{"compound": "Cu2SiTe3", "space_group": "Cc", "method": "perturbation theory (r2SCAN)", "ε_inf specified in the AMSET settings": 14.4}
{"compound": "HgZn2Te3", "space_group": "Cc", "method": "perturbation theory (r2SCAN)", "ε_inf specified in the AMSET settings": 9.4}
{"compound": "HgZn2Se3", "space_group": "Cc", "method": "perturbation theory (r2SCAN)", "ε_inf specified in the AMSET settings": 7.9}
{"compound": "Mo2SBr2", "space_group": "Cmcm", "method": "perturbation theory (r2SCAN)", "ε_inf specified in the AMSET settings": 8.2}
{"compound": "BaSe2S", "space_group": "P2_1", "system": "temperature: 900, bands: hse06, carriers: electrons, doping: 19", "method": "perturbation theory (r2SCAN)", "ε_inf specified in the AMSET settings": 6.5}
{"compound": "TlLaTe4", "space_group": "P4/nbm", "method": "perturbation theory (r2SCAN)", "ε_inf specified in the AMSET settings": 11.2}
{"compound": "BaLaCuTe3", "space_group": "Pnma", "method": "perturbation theory (r2SCAN)", "ε_inf specified in the AMSET settings": 7.6}
{"compound": "K3SbSe3", "space_group": "P2_13", "method": "perturbation theory (r2SCAN)", "ε_inf specified in the AMSET settings": 4.1}
{"compound": "SiTeS", "space_group": "Pbcm", "system": "temperature: 600, bands: hse06, carriers: electrons, doping: 19", "method": "perturbation theory (r2SCAN)", "ε_inf specified in the AMSET settings": 4.9}
{"compound": "Ca9Sn3O2", "space_group": "P-3m1", "method": "perturbation theory (r2SCAN)", "ε_inf specified in the AMSET settings": 16.3}
{"compound": "chalcopyrite CdGeP2", "space_group": "I-42d", "method": "perturbation theory (r2SCAN)", "ε_inf specified in the AMSET settings": 10.7}
{"compound": "cadmium thiogallate (CdGa2S4)", "method": "perturbation theory (r2SCAN)", "ε_inf specified in the AMSET settings": 5.4}
{"compound": "ordered Mg0.5Cd0.5Se", "space_group": "P-4m2", "method": "perturbation theory (r2SCAN)", "ε_inf specified in the AMSET settings": 5.2}
{"compound": "CuGa3P2Se2", "space_group": "Fmm2", "system": "temperature: 600, bands: hse06, carriers: holes, doping: 19", "method": "perturbation theory (r2SCAN)", "ε_inf specified in the AMSET settings": 9.8}
{"compound": "ilmenite-type CuVO3", "space_group": "R-3", "system": "temperature: 300, carriers: holes, doping: 19", "method": "r2SCAN+U", "ε_inf specified in the AMSET settings": 11.8, "low-frequency dielectric constant used as input to AMSET": 30.0, "effective POP energy [meV]": 50, "P-wave modulus M as provided to AMSET [GPa]": 188}
{"compound": "Mg2CdZn2Te5", "space_group": "I-4m2", "method": "perturbation theory (r2SCAN)", "ε_inf specified in the AMSET settings": 6.5}
{"compound": "Cu2CdSiSe2S2", "space_group": "Pmn2_1", "system": "temperature: 600, bands: hse06, carriers: holes, doping: 19", "method": "perturbation theory (r2SCAN)", "ε_inf specified in the AMSET settings": 7.4}
{"compound": "ordered AgGaTe1.5S0.5", "space_group": "C2", "method": "perturbation theory (r2SCAN)", "ε_inf specified in the AMSET settings": 9.0}
{"compound": "ZnInAsSe", "space_group": "Pmn2_1", "system": "temperature: 600, bands: hse06, carriers: holes, doping: 19", "method": "perturbation theory (r2SCAN)", "ε_inf specified in the AMSET settings": 9.0}
{"compound": "chalcopyrite AgGaSe2", "space_group": "I-42d", "system": "temperature: 600, bands: hse06, carriers: holes, doping: 19", "method": "perturbation theory (r2SCAN)", "ε_inf specified in the AMSET settings": 7.8}
{"compound": "AgInGeSe4", "space_group": "I-4", "method": "perturbation theory (r2SCAN)", "ε_inf specified in the AMSET settings": 7.9}
{"compound": "α-scandium oxide hydroxide", "space_group": "Pnma", "method": "perturbation theory (r2SCAN)", "ε_inf specified in the AMSET settings": 3.7}
{"compound": "Zn2GaO2N", "space_group": "Cmc2_1", "system": "temperature: 600, bands: hse06, carriers: electrons, doping: 19", "method": "perturbation theory (r2SCAN)", "ε_inf specified in the AMSET settings": 4.7}
{"compound": "ZrGeTe4", "space_group": "Cmc2_1", "system": "temperature: 600, bands: hse06, carriers: holes, doping: 19", "method": "perturbation theory (r2SCAN)", "ε_inf specified in the AMSET settings": 13.5}